{"compound": "CoSnF₇", "space_group": "P2₁/c", "method": "HSE06+D3", "computed VBM–CBM gap [eV]": 4.4}
{"compound": "LiZn2ScS4", "space_group": "R-3m", "method": "hybrid DFT (HSE06)", "computed VBM–CBM gap [eV]": 2.7}
{"compound": "B₃NO₆", "space_group": "P1", "method": "DFT (r2SCAN)", "ρ [g/cm3]": 1.75, "energy relative to the most stable decomposition products [meV atom⁻¹]": 64, "atomisation energy per atom [eV/atom]": 5.92}
{"compound": "ScFe2GeC", "space_group": "Cmcm", "method": "DFT (PBEsol)", "bulk modulus B [GPa]": 176}
{"compound": "Zn3GaN3", "space_group": "C2/c", "method": "DFT (r2SCAN)", "computed VBM–CBM gap [eV]": 0.4}
{"compound": "MgAu₃Al₅", "space_group": "P4/nmm", "method": "ab initio molecular dynamics (r2SCAN, at a learned potential's melting point)", "remark": "with its light atoms made heavier", "liquid-phase diffusion constant ⟨D⟩ averaged over all atoms at the computed melting point, from DFT-MD [10⁻⁵ cm²/s]": 2.2}
{"compound": "InNbF8", "space_group": "P21", "method": "r2SCAN+rVV10", "ρ [g/cm3]": 3.67, "energy relative to the most stable decomposition products [meV atom⁻¹]": 25, "atomisation energy per atom [eV/atom]": 4.78}
{"compound": "CuGaAl₂O₅", "space_group": "P2₁/m", "method": "DFT (r2SCAN)", "mean atomic volume [Å3/atom]": 10}
{"compound": "Y₆B", "space_group": "R3̄", "system": "nonmagnetic calculation", "method": "DFT (r2SCAN)", "formation energy from the elements [eV/atom]": 0.0}
{"compound": "AcCo₂Si₂", "space_group": "I4/mmm", "system": "double counting: fixed, bands: r2scan, kelvin: 600", "method": "r2SCAN+DMFT at 600 K with a fixed double counting", "magnetic-ion share of the DMFT DOS at the gap edge where that share is smaller (0 if gapless or if a wide band sets the gap) [%]": 0.00}
{"compound": "ordered AlSb₀.₅As₀.₅(103)", "space_group": "I4̄2d", "method": "DFT (r2SCAN)", "surface energy per unit area [J m-2]": 0.9}
{"compound": "Zr₃Rh₂In₃(213̄0)", "space_group": "P6̄2m", "method": "DFT (r2SCAN)", "surface energy per unit area [J m-2]": 1.6}